{"formula": "C12H12N2OS", "sg": "P2_1, No. 4", "xc": "r2SCAN+rVV10", "occupation n_2p per N atom": 3.7, "VBM-referenced center of mass of the occupied N 2p partial DOS [eV]": -6.45, "occupation n_3p per S atom": 4.4, "VBM-referenced center of mass of the occupied S 3p partial DOS [eV]": -1.95}
{"formula": "K2Pt(NO2)3Cl3", "sg": "P2_1/m, No. 11", "xc": "DFT-r2SCAN", "occupation n_3p per K atom": 6.0, "VBM-referenced center of mass of the occupied K 3p partial DOS [eV]": -10.96, "occupation n_5d per Pt atom": 8.1, "VBM-referenced center of mass of the occupied Pt 5d partial DOS [eV]": -2.80, "occupation n_2p per N atom": 2.5, "VBM-referenced center of mass of the occupied N 2p partial DOS [eV]": -7.33}
{"formula": "Ba3Au4In4", "sg": "Immm, No. 71", "xc": "DFT-r2SCAN", "occupation n_5p per Ba atom": 6.0, "band center ε_5p − EF of occupied Ba states [eV]": -13.85, "occupation n_5d per Au atom": 9.7, "band center ε_5d − EF of occupied Au states [eV]": -4.59, "occupation n_5s per In atom": 1.5, "band center ε_5s − EF of occupied In states [eV]": -5.32}
{"formula": "La2RuAg", "sg": "P4/mmm, No. 123", "xc": "DFT-r2SCAN", "occupation n_4d per Ag atom": 9.8, "band center ε_4d − EF of occupied Ag states [eV]": -5.17}
{"formula": "C12H18N2O4", "sg": "P21", "xc": "r2SCAN+rVV10", "occupation n_2p per N atom": 3.2, "VBM-referenced center of mass of the occupied N 2p partial DOS [eV]": -4.82}
{"formula": "ZnFeSnO4", "sg": "P4122", "xc": "r2SCAN+U", "occupation n_3d per Zn atom": 9.9, "VBM-referenced center of mass of the occupied Zn 3d partial DOS [eV]": -5.87, "occupation n_3d per Fe atom": 6.2, "VBM-referenced center of mass of the occupied Fe 3d partial DOS [eV]": -3.24, "occupation n_5s per Sn atom": 0.6, "VBM-referenced center of mass of the occupied Sn 5s partial DOS [eV]": -8.07}
{"formula": "Cs2CdF5", "sg": "P4/mmm", "xc": "DFT-r2SCAN", "occupation n_5p per Cs atom": 6.0, "band center ε_5p − EF of occupied Cs states [eV]": -5.38, "occupation n_4d per Cd atom": 9.7, "band center ε_4d − EF of occupied Cd states [eV]": -6.12, "occupation n_2p per F atom": 5.7, "band center ε_2p − EF of occupied F states [eV]": -1.87}
{"formula": "K2UZrS6", "sg": "P2_1/c, No. 14", "xc": "r2SCAN+rVV10", "occupation n_3p per S atom": 4.6, "VBM-referenced center of mass of the occupied S 3p partial DOS [eV]": -2.07}
{"formula": "NiIr3", "sg": "P4/mmm", "xc": "DFT-r2SCAN", "occupation n_3d per Ni atom": 8.7, "band center ε_3d − EF of occupied Ni states [eV]": -2.03, "occupation n_5d per Ir atom": 7.9, "band center ε_5d − EF of occupied Ir states [eV]": -3.84}
{"formula": "Zr4Co2Ga5", "sg": "P2/m, No. 10", "xc": "DFT-r2SCAN", "occupation n_4p per Ga atom": 2.2, "band center ε_4p − EF of occupied Ga states [eV]": -2.89}
{"formula": "TaCrNi", "sg": "Amm2, No. 38", "xc": "DFT-r2SCAN", "occupation n_5d per Ta atom": 4.0, "band center ε_5d − EF of occupied Ta states [eV]": -2.41, "occupation n_3d per Cr atom": 5.1, "band center ε_3d − EF of occupied Cr states [eV]": -2.17, "occupation n_3d per Ni atom": 8.7, "band center ε_3d − EF of occupied Ni states [eV]": -2.56}
{"formula": "Ti3CuAl2C", "sg": "Fd-3m, No. 227", "xc": "DFT-r2SCAN", "occupation n_3d per Ti atom": 2.9, "band center ε_3d − EF of occupied Ti states [eV]": -1.91, "occupation n_3d per Cu atom": 9.6, "band center ε_3d − EF of occupied Cu states [eV]": -4.10, "occupation n_3p per Al atom": 2.6, "band center ε_3p − EF of occupied Al states [eV]": -3.25}